First-principles data

formula	symmetry	method	result
La2Fe2Cd	Pbam, no. 55	DFT-PBE	formation energy 0.0 eV/atom
ZrCuAl2	P4/nmm, no. 129	DFT-PBEsol	minimum optical phonon frequency ω_min at the Γ point (imaginary modes negative) 125.3 1/cm